Calculated properties

crystal, space group, case, functional, remark, result
orthorhombic Na₂LiTe₃(100) slab, Cmcm, t_film = 21.1 Å, PBEsol, -, work function Φ 3.70 eV
Al2TaNbTe8, -, sheet, PBEsol, -, lattice parameter a 3.575 Å; unit cell dimension b 6.882 Å; mean nearest-neighbour (NN) spacing 2.759 Å; vertical distance between the top and bottom atoms 3.501 Å; mean nearest-neighbour (NN) distance of niobium for a coordination number of 6 2.784 Å; mean nearest-neighbour (NN) distance of tantalum for a coordination number of 6 2.779 Å
AlB2P3, Cmc21, "(110) surface, 10.3 Å film", PBE, -, theoretical electronic band gap 1.05 eV
monoclinic Sn₂Si₃C₄Ge, Cm, "B_{C} center (site 3 of 4), 1 of 12 replaced", SevenNet-0 (machine-learned potential), -, ΔE_sub -0.18 eV
rhombohedral Y₂GaInN₄(11-20) slab, R-3m, t_film = 8.4 Å, PBEsol, -, ionization potential 3.84 eV
trigonal In₃PAsSb(11-20) slab, P3m1, t_film = 4.4 Å, PBEsol, -, ionization potential 5.09 eV
monoclinic TaNbAsP, Pc, "O_{As} center, x_O = 12.5%", r2SCAN, -, theoretical energy gap between occupied and unoccupied states 0.000 eV
PdZnAl4, I422, "(100) surface, 6.2 Å film", r2SCAN, -, work function Φ 4.53 eV
SrTe, -, "(110) film, about 9 Å thick", PBEsol, -, lattice parameter a 4.673 Å; unit cell dimension b 6.609 Å; mean nearest-neighbour (NN) spacing 3.208 Å; vertical distance between the top and bottom atoms 7.180 Å
trigonal SnSi₅C₆, P3m1, "neutral V_{C} center (site 2 of 6), supercell of 48 atoms", r2SCAN, -, average outward movement of the atoms coordinating the defect site 0.079 Å; maximum atomic displacement in the host lattice 0.135 Å
B2 RhAl, Pm-3m, "Fe substituting for Rh, 1 in 16", PBE, -, density of states within about 0.4 eV of the Fermi energy 0.264 states/eV per atom
orthorhombic Hf₃P₂SeS₂, Amm2, -, PBE, -, volume per atom 20.0 Å3/atom
In2AsBi, P4mm, "sheet, 3 layers", rev-vdW-DF2, -, theoretical electronic band gap 0.00 eV
monoclinic Na₂AgIn₃S₆(010) slab, C2/m, t_film = 5.7 Å, PBEsol, -, conduction band minimum below the vacuum level 3.55 eV
orthorhombic BaZrTe₆, Amm2, "sheet, number of layers: 2", PBE+D3(BJ), doubtful, work function Φ 4.35 eV
tetragonal WMoGeSi₃(110) slab, P4mm, t_film = 6.9 Å, MACE-MPA-0 (machine-learned potential), -, γ_surf 1.81 J/m2